With DFT (PBEsol), we obtain for ordered Ba₀.₅Sr₀.₅Hf₀.₅Ti₀.₅O₃ (Pmmm) (remark: doubtful: it includes the strain energy of another functional's geometry) a ΔE_mix vs. Amm2 BaSrTi₂O₆ and Amm2 BaSrHf₂O₆ of 11.66 meV atom⁻¹.